When orthorhombic Pd4Ag3 [Immm] is calculated with GGA-PBEsol, the Debye characteristic temperature from elastic data is 292.3 K.
When a lithium atom occupying a gold lattice site in monoclinic SrMgAu2Ge2 [C2/m] (1-in-8 replacement) is calculated with vdW-DF2 (remark: doubtful: it includes the strain energy of another functional's geometry), the ΔE_sub is -0.26 eV.
We ran PET-OMAD-S (machine-learned potential) on a neutral scandium-site vacancy (14-fold site) in tetragonal Sc3RuPt2 [P4/mmm] (24-atom supercell, referenced to the pure elements) and found that its formation enthalpy is 3.94 eV.
When a neutral molybdenum-site vacancy in cubic Ba2TiMoO6 [Fm-3m] (40-atom supercell, referenced to the pure elements) is calculated with HSE06 (remark: doubtful: it includes the strain energy of another functional's geometry), the formation enthalpy is 1.92 eV.